Simulation summary

When an O atom (bonded to 1 In and 3 Zn; 3.63 Å from the defect) at an O vacancy (charge 0; the missing O was bonded to 2 In and 1 Zn; nearest metals Zn at 1.2 Å, In at 1.9 Å, In at 2.1 Å, Zn at 3.2 Å and Zn at 3.4 Å) in amorphous In-Zn oxide (In:Zn = 1:3) is calculated with r2SCAN (remark: not checked against measurements; a learned potential made the glass; with the core hole its sign may differ), the initial-state O 1s binding-energy shift (relative to its element's mean in the defect-free film) is 0.20 eV and the initial-state O 1s binding-energy shift (relative to the same atom without the defect) is -0.05 eV.
We ran r2SCAN on an O atom (bonded to 2 Ga and 1 Zn; 3.29 Å from the defect) at interstitial H (charge -1; as H on metal; nearest metals Zn at 1.6 Å, Ga at 1.8 Å, Ga at 2.4 Å, Ga at 2.8 Å and Ga at 2.9 Å) in non-crystalline In–Ga–Zn oxide with [In]:[Ga]:[Zn] = 1:4:1 (remark: not checked against measurements; a learned potential made the glass; usually not the lowest form at this charge; includes a lasting rearrangement of the glass; without the cell's charged background, about 0.2 eV higher per unit of positive charge; with the core hole its sign may differ) and found that its initial-state O 1s binding-energy shift (relative to its element's mean in the defect-free film) is -0.09 eV and its initial-state O 1s binding-energy shift (relative to the same atom without the defect) is -0.16 eV.